* rhombohedral ScInSe2 in R-3m, no. 166: r2SCAN (remark: the crystal is unstable) energy to give off solid Se 1.04 eV per Se atom
* hexagonal KNbSe2 in P63/mmc, no. 194: r2SCAN (remark: the crystal is unstable) energy to give off solid Se 1.74 eV per Se atom
* hexagonal NaTaSe2 in P63/mmc, no. 194: r2SCAN energy to give off solid Se 1.66 eV per Se atom, mass that the first step gives off as Se 32.7 %
* orthorhombic SrLuCuSe3 in Cmcm, no. 63: r2SCAN energy to give off solid Se 0.87 eV per Se atom, mass that the first step gives off as Se 7.0 %
* monoclinic rubidium indium diselenide in C2/c, no. 15: r²SCAN+rVV10 energy to give off solid Se 1.33 eV per Se atom, mass that the first step gives off as Se 11.0 %
* K2Cu2TiSe4 in P42/mcm: r2SCAN energy to give off solid Se 1.29 eV per Se atom, mass that the first step gives off as Se 17.7 %
* sulvanite-type copper tantalum selenide: r2SCAN energy to give off solid Se 0.99 eV per Se atom, mass that the first step gives off as Se 23.0 %
* rhombohedral RbLuSe2 in R-3m, no. 166: r²SCAN+rVV10 energy to give off solid Se 3.94 eV per Se atom, mass that the first step gives off as Se 37.8 %
* RbScSe2 in C2/c: r²SCAN+rVV10 (remark: the crystal is unstable) energy to give off solid Se 2.51 eV per Se atom
* monoclinic InSiSe3 in P21/c, no. 14: r²SCAN+rVV10 (remark: the crystal is unstable) energy to give off solid Se 0.73 eV per Se atom
* orthorhombic ThSeS in Pnma, no. 62: r²SCAN+rVV10 energy to give off solid Se 2.60 eV per Se atom, mass that the first step gives off as Se 23.0 %
* orthorhombic Rb3AsSe4 in Pnma, no. 62: r²SCAN+rVV10 energy to give off solid Se 0.44 eV per Se atom, mass that the first step gives off as Se 12.2 %
* hexagonal KCuSe in P63/mmc, no. 194: r2SCAN (remark: the crystal is unstable) energy to give off solid Se 0.88 eV per Se atom
* K2MgHfSe4 in P2/m: r²SCAN+rVV10 energy to give off solid Se 2.36 eV per Se atom, mass that the first step gives off as Se 13.2 %
* orthorhombic K2CuNbSe4 in Fddd, no. 70: r²SCAN+rVV10 energy to give off solid Se 0.86 eV per Se atom, mass that the first step gives off as Se 11.5 %
* CuInP2Se6 in P-31c: r²SCAN+rVV10 (remark: the crystal is unstable) energy to give off solid Se 0.09 eV per Se atom
* rhombohedral BaCaSe2 in R-3m, no. 166: r²SCAN+rVV10 (remark: the crystal is unstable) energy to give off solid Se 4.51 eV per Se atom
* rhombohedral NaLaSe2 in R-3m, no. 166: r2SCAN energy to give off solid Se 3.28 eV per Se atom, mass that the first step gives off as Se 8.2 %
* CsLuSe2 in P-6m2: r²SCAN+rVV10 (remark: the crystal is unstable) energy to give off solid Se 3.83 eV per Se atom
* AlGeSe in P63mc: r²SCAN+rVV10 (remark: the crystal is unstable) energy to give off solid Se 1.72 eV per Se atom
* Al3SbSe4 in C2/m: r²SCAN+rVV10 (remark: the crystal is unstable) energy to give off solid Se 1.07 eV per Se atom
* orthorhombic RaLuCuSe3 in Cmcm, no. 63: r2SCAN energy to give off solid Se 1.24 eV per Se atom, mass that the first step gives off as Se 5.6 %
* rhombohedral LiScSe2 in R-3m, no. 166: r2SCAN energy to give off solid Se 2.81 eV per Se atom, mass that the first step gives off as Se 7.5 %
* tetragonal Ba2ZrSe4 in I4/mmm, no. 139: r²SCAN+rVV10 (remark: the crystal is unstable) energy to give off solid Se 1.12 eV per Se atom